DFT results

NaCl-type CaO with 1 Zn substituted for Ca per 16 formula units, space group Im-3m, no applied stress, a ≤ b ≤ c in the pseudocubic setting by LDA (remark: the same calculation in PBEsol on the r2SCAN+rVV10 structure missed its lab check; functionals give different space groups) -> a-axis high-frequency permittivity ε<sub>∞</sub> 3.97, relative permittivity at optical frequencies for E ∥ b 3.97, ε<sub>∞</sub> along c 3.97
interstitial N in the subsurface of Si-terminated NbSi<sub>2</sub>(10-12), weakest-bound N at 4.9 atoms/nm² (5/cell), most stable subsurface site at depth ≤ 2.15 Å, others still adsorbed by rev-vdW-DF2 -> N vib. freq. (fixed host, min. of 3 modes) 380 cm⁻¹, ν<sub>mid</sub>(N) (middle of 3 modes, fixed host) 494 cm⁻¹, N local vibrational mode (LVM) frequency, highest of three, host frozen 628 cm⁻¹